First-principles data

Within r²SCAN, tetragonal Pb1 Se3 Sn1 Zn1 [I4mm] (at 1 GPa) is found to have a volume per atom of 26 Å³ per atom.
Within mTASK, rhombohedral Au1 Br6 Ta1 [R-3] is found to have an electron effective mass m* of 0.71 m_0.
Within TASK, orthorhombic As1 Ga6 Sb5 [Pmm2] is found to have a calculated lowest direct bandgap of 0.681 eV.
Within HSE06+D3(BJ), monoclinic Hf1 Pt2 S8 Ti1 [P2/m] is found to have a calculated band gap of 1.2 eV.
Within r²SCAN, orthorhombic Bi2 O2 S1 [Pnnm] (+1% biaxial strain in the (100) plane) is found to have an E(ε) − E(0) of 1.458 meV per atom and an average in-plane stress (σxx + σyy)/2 (tensile > 0) of 1.461 GPa.
monoclinic Hg3 S2 Te3 Zn2 [Cm] was studied in GGA-PBEsol, where its volume per atom equals 28 Å³ per atom.
Within EAM (force field), CoCu3 [Pm-3m] is found to have a volume per atom of 12 Å³ per atom.
Within GGA-PBEsol, monoclinic Au3 Co3 Sn2 [Pm] (+2% uniaxial strain along [010]) is found to have a length of lattice vector a of 5.240 Å, a cell parameter along the b axis of 4.341 Å, a c of 5.482 Å, a mass per unit volume of 13.39 g/cm^3, an average nearest-neighbor distance ⟨dNN⟩ of 2.622 Å and a smallest first-neighbour distance of cobalt of 2.573 Å.
Within r²SCAN, Cd2Hg2S3Te [Pmmm] is found to have a length of lattice vector a of 3.939 Å, a cell parameter along the b axis of 5.816 Å, a c of 7.938 Å, a mass per unit volume of 7.758 g/cm^3 and an average nearest-neighbor distance ⟨dNN⟩ of 2.755 Å.
rhombohedral Cd3 Pb1 S3 Se1 [R3m] was studied in HSE, where its calculated lowest direct bandgap equals 1.842 eV.
tetragonal Co2 Fe1 Hf3 [P4/mmm] was studied in GGA-PBEsol, where its formation energy from the elements equals -0.4 eV per atom.
Within rMS-RPBEl, Pt3Ag5 [R-3m] (remark: doubtful) is found to have a mean density of states in a window of roughly ±0.2 eV centred on EF of 0.386 states/eV per atom.
tetragonal Ag1 Cu2 Li1 Se4 Zr1 [P-42m] (+4.5% shear strain between [001] and [100]) was studied in DD-RSH-CAM, where its calculated band gap equals 3.0 eV.
tetragonal B1 In1 Na2 S4 [I-4] was studied in HSE, where its formation energy from the elements equals -0.9 eV per atom.
orthorhombic C1 Te2 [Pbcn] (-0.8% biaxial strain in the (001) plane) was studied in r2SCAN+D3(BJ), where its calculated band gap equals 0.9 eV.
hexagonal As1 C2 Mg1 Ta4 [P-6m2] was studied in GGA-PBEsol, where its mean density of states in a window of roughly ±0.2 eV centred on EF equals 0.372 states/eV per atom, its arithmetic mean of the Voigt and Reuss shear moduli equals 108.2 GPa, its Young's modulus (Voigt–Reuss–Hill average) equals 266.6 GPa, its second-order elastic constant C11 equals 309.5 GPa, its second-order elastic constant C12 equals 66.24 GPa and its second-order elastic constant C13 equals 120.3 GPa.
Within GGA-PBEsol, Ta3Ti3WIr5 [Cmm2] (at 10 GPa) is found to have a volume per atom of 15 Å³ per atom.
tetragonal C2 Fe1 Lu1 [P4/nmm] was studied in GGA-PBEsol, where its formation energy from the elements equals -0.3 eV per atom.
rhombohedral S3 Sn1 Zn1 [R-3] was studied in HSE, where its volume per atom equals 23 Å³ per atom.
Within rev-vdW-DF2+SOC, trigonal Br6 Hf1 V1 [P-31m] (spins up-up-down) is found to have a maximum local spin moment of 2.426 Bohr magnetons, a magnitude of the largest atomic orbital magnetic moment of 0.009 Bohr magnetons and an energy relative to the ferromagnetically initialized solution of -43.67 meV per V atom.
Within HSE12s, orthorhombic Cu3 Ru1 Ti2 [Cmmm] is found to have a calculated band gap of 0.0 eV.
BaRu2AsP [I4mm] was studied in r2SCAN-L, where its mean density of states in a window of roughly ±0.2 eV centred on EF equals 0.364 states/eV per atom.
Within MACE-MPA-0+D3(BJ) (machine-learned potential), monoclinic Cd1 Cl1 I1 [P2/m] is found to have a configurational energy (C2/m ordering taken as zero) of 3.773 meV per atom.
Within r²SCAN, triclinic Cu2 In2 Mg1 S5 [P1] (P1 order) is found to have an electron effective mass m* of 0.13 m_0.